First-principles data

MACE-MPA-0 (machine-learned potential) run on Ba2SrSnO (P4/mmm) (remark: doubtful: the cell and its end members may not have kept one structure) finished: E_mix (ref. Ba₃SnO and Sr₃SnO, both Pm3̄m) = 13.00 meV atom⁻¹